First-principles data

Within ωB97M-V//ωB97X-D3(BJ), F⁻ formation from gaseous SiFBr$_{2}$I by electron-induced ion-pair dissociation, leaving SiBr$_{2}$I⁺ (remark: not checked against measurements) is found to have a thermochemical reaction threshold ΔE(0 K) of 10.43 eV.
Within ωB97M-V//ωB97X-D3(BJ), the gas-phase dissociative ionization e⁻ + AlH2(OEt) → AlH(OEt)⁺ + H + 2 e⁻ (remark: not checked against measurements) is found to have a thermochemical reaction threshold ΔE(0 K) of 10.27 eV.
Within ωB97M-V//ωB97X-D3(BJ), the gas-phase dissociative electron attachment e⁻ + TiCl2(NEt2) → TiCl(NEt2)⁻ (rearranged) + Cl (remark: not checked against measurements) is found to have a thermochemical reaction threshold ΔE(0 K) of 4.08 eV.
Within r2SCAN-D4//ωB97X-D3(BJ), the gas-phase dissociative ionization e⁻ + AlCl(OMe) → Al(OMe)⁺ + Cl + 2 e⁻ (remark: not checked against measurements) is found to have a thermochemical reaction threshold ΔE(0 K) of 11.77 eV.
the reaction LaOF(g) + e⁻ → LaF⁻(g) + O(g) was studied in PBE0-D3(BJ)//ωB97X-D3(BJ) (remark: not checked against measurements), where its thermochemical reaction threshold ΔE(0 K) equals 6.43 eV.
Within ωB97M-V//ωB97X-D3(BJ), the reaction SrH$_{2}$(g) + e⁻ → SrH⁻(g) + H(g) (remark: not checked against measurements) is found to have a thermochemical reaction threshold ΔE(0 K) of 1.67 eV.
the gas-phase dissociative electron attachment e⁻ + HfCl2(OMe)2 → HfCl(OMe)2 + Cl⁻ was studied in PBE0-D3(BJ)//ωB97X-D3(BJ) (remark: not checked against measurements), where its thermochemical reaction threshold ΔE(0 K) equals 1.75 eV.
Within B2GP-PLYP-D3(BJ)//ωB97X-D3(BJ), the gas-phase electron-impact dissociative ionization e + AlFI → AlI⁺ + F + 2e (remark: not checked against measurements) is found to have a thermochemical reaction threshold ΔE(0 K) of 13.32 eV.
Within B2GP-PLYP-D3(BJ)//ωB97X-D3(BJ), the gas-phase dissociative ionization e⁻ + TiCl3(OiPr) → TiCl3 + OiPr⁺ (rearranged) + 2 e⁻ (remark: not checked against measurements) is found to have a thermochemical reaction threshold ΔE(0 K) of 10.04 eV.
the reaction BCl(PH$_{3}$)(g) + e⁻ → B(PH$_{3}$)(g) + Cl⁻(g) was studied in PBE0-D3(BJ)//ωB97X-D3(BJ) (remark: not checked against measurements; a ground state's spin is unsure; the neutral has a lower form), where its thermochemical reaction threshold ΔE(0 K) equals 1.13 eV.
the gas-phase dissociative ionization e⁻ + IrCp(thf) → IrCp + THF⁺ + 2 e⁻ (thf: tetrahydrofuran) was studied in B2GP-PLYP-D3(BJ)//ωB97X-D3(BJ) (remark: not checked against measurements; a ground state's spin is unsure), where its thermochemical reaction threshold ΔE(0 K) equals 10.63 eV.
Within r2SCAN-D4//ωB97X-D3(BJ), the reaction ZnHF(g) + e⁻ → ZnF(g) + H⁻(g) (remark: not checked against measurements) is found to have a thermochemical reaction threshold ΔE(0 K) of 2.73 eV.